First-principles data

| compound | symmetry | method | relative change in magnetic moment per unit volumetric strain, (dM/M)/(dV/V) | bulk modulus (K) [GPa] |
|---|---|---|---|---|
| tetragonal BaMoFeP2 | I-4m2 | r2SCAN | 0.36 | 83.7 |
| hexagonal Zr2Fe12P7 | P-6 | r2SCAN | 3.32 | 181 |
| cubic MgMnPdAu | F-43m | r2SCAN | 0.27 | 114 |
| tetragonal Sc4NiIn3 | P4/mmm | r2SCAN | 1.10 | 78.9 |